DFT results

According to HSE06+BSE, tetragonal CsHBr2 [I4/mcm] (under +1.5% shear between [110] and [001]) has an Eb^exc of the direct-exciton ground state of 0.842 eV and a RI at 589 nm (incl. excitons) of 1.853.
According to HSE06+BSE, triclinic Sc2Y5LaO12 [P1] (at 9 GPa) (remark: doubtful) has an Eb^exc of the direct-exciton ground state of 0.826 eV, an optical gap (lowest bright exciton) of 5.498 eV, a strong-absorption edge at α = 10 × 10⁴ cm⁻¹ of 5.497 eV, a 589 nm reflectivity of 12.14 % and a refractive index at 589 nm of 2.070.
According to G0W0+BSE, cubic TiSnBa2O6 [Fm-3m] has an Eb^exc of the direct-exciton ground state of 0.736 eV and a RI at 589 nm (incl. excitons) of 2.293.
At the HSE06+BSE level, rhombohedral carbonyl sulfide (COS) [R3m] (+2% (10-10) biaxial strain, out-of-plane dimension fixed) shows an Eb^exc of the direct-exciton ground state of 4.350 eV and an optical gap (lowest bright exciton) of 4.834 eV.
At the HSE06+BSE level, Sr2Sc2O5 [C2/m] shows an Eb^exc of the direct-exciton ground state of 0.881 eV, an optical gap (lowest bright exciton) of 4.760 eV and a RI at 589 nm (incl. excitons) of 1.993.
At the HSE06+BSE level, C2H5SbO2 [P1] (at 4 GPa) shows an Eb^exc of the direct-exciton ground state of 1.495 eV, an optical gap (lowest bright exciton) of 3.731 eV and a RI at 589 nm (incl. excitons) of 2.117.
According to G0W0+BSE, BaLa2SnO6 [R-3] (remark: doubtful) has an Eb^exc of the direct-exciton ground state of 0.702 eV, an optical gap (lowest bright exciton) of 5.368 eV and a RI at 589 nm (incl. excitons) of 2.053.
According to HSE06+BSE, trigonal HfMgN2 [P3m1] (-0.5% biaxial strain parallel to (11-20)) has an Eb^exc of the direct-exciton ground state of 0.454 eV, an optical gap (lowest bright exciton) of 3.915 eV and a RI at 589 nm (incl. excitons) of 2.739.
According to HSE06+BSE, orthorhombic C2N2Te [Cmce] has an Eb^exc of the direct-exciton ground state of 1.525 eV and a RI at 589 nm (incl. excitons) of 1.984.
According to HSE06+BSE, tetragonal Li2MgSiS4 [I-42m] has an Eb^exc of the direct-exciton ground state of 0.733 eV, a 589 nm reflectivity of 14.16 % and a refractive index at 589 nm of 2.207.
According to HSE06+BSE, SrLi6F8 [R-3] has an Eb^exc of the direct-exciton ground state of 1.852 eV, an optical gap (lowest bright exciton) of 7.982 eV and a RI at 589 nm (incl. excitons) of 1.465.
At the HSE06+BSE level, orthorhombic tridymite (silica) [C222_1] (under +1.8% shear between [001] and [100]) shows an Eb^exc of the direct-exciton ground state of 1.336 eV and a RI at 589 nm (incl. excitons) of 1.523. Experiment gives unstrained SiO2 (amorphous) a refractive index of 1.46 (infrared). Experiment gives unstrained SiO2 (α-quartz, P3121) an exciton binding energy of 0.6 eV (single crystal, approximate, absorption edge minus first exciton peak).
According to HSE06+BSE, monoclinic C6H5NO3 [P2_1/m] (at 4 GPa) has an Eb^exc of the direct-exciton ground state of 1.388 eV and an optical gap (lowest bright exciton) of 2.841 eV.
According to G0W0+BSE, tetragonal Ag2MgF8 [I422] has an Eb^exc of the direct-exciton ground state of 3.217 eV.
At the HSE06+BSE level, tetragonal NbTlNa2O4 [I-42m] (+2% biaxial strain parallel to (110)) shows an Eb^exc of the direct-exciton ground state of 0.670 eV, an optical gap (lowest bright exciton) of 4.005 eV and a RI at 589 nm (incl. excitons) of 2.166.
At the HSE06+BSE level, orthorhombic chlorogermane (GeH3Cl) [Cmc2_1] shows an Eb^exc of the direct-exciton ground state of 1.546 eV, an optical gap (lowest bright exciton) of 4.730 eV and a RI at 589 nm (incl. excitons) of 1.786.
At the HSE06+BSE level, tetragonal NbK2FrO4 [I-42m] (under +1.5% shear between [110] and [001]) shows an Eb^exc of the direct-exciton ground state of 0.819 eV, an optical gap (lowest bright exciton) of 4.254 eV and a RI at 589 nm (incl. excitons) of 1.794.
At the HSE06+BSE level, monoclinic WMg3N4 [C2/m] shows an Eb^exc of the direct-exciton ground state of 0.685 eV, an optical gap (lowest bright exciton) of 3.219 eV and a RI at 589 nm (incl. excitons) of 2.446.
At the HSE06+BSE level, rhombohedral Ag2ScNaCl6 [R3] shows an Eb^exc of the direct-exciton ground state of 1.255 eV, an optical gap (lowest bright exciton) of 3.357 eV and a RI at 589 nm (incl. excitons) of 1.960.
According to HSE06+BSE, monoclinic thiourea (CH4N2S) [P2_1/c] has an Eb^exc of the direct-exciton ground state of 2.431 eV, an optical gap (lowest bright exciton) of 4.663 eV and a RI at 589 nm (incl. excitons) of 1.796. As measured, CH4N2S (P21/c) has a refractive index of 1.692 (at 589 nm, greatest principal value, 298 K).
According to HSE06+BSE, orthorhombic hydrogen chloride (HCl) [Pnma] (at 1.5 GPa) has an Eb^exc of the direct-exciton ground state of 1.486 eV and a RI at 589 nm (incl. excitons) of 1.777.
According to G0W0+BSE, SnS2O8 [C2/m] has an Eb^exc of the direct-exciton ground state of 1.319 eV and a RI at 589 nm (incl. excitons) of 1.683.
At the HSE06+BSE level, tetragonal InCs3F6 [I4/mmm] shows an Eb^exc of the direct-exciton ground state of 1.829 eV, an optical gap (lowest bright exciton) of 5.781 eV, a strong-absorption edge at α = 10 × 10⁴ cm⁻¹ of 5.621 eV, a 589 nm reflectivity of 4.736 % and a refractive index at 589 nm of 1.556.
According to HSE06+BSE, tetragonal Na2CAs2 [I4/mmm] has an Eb^exc of the direct-exciton ground state of 0.440 eV.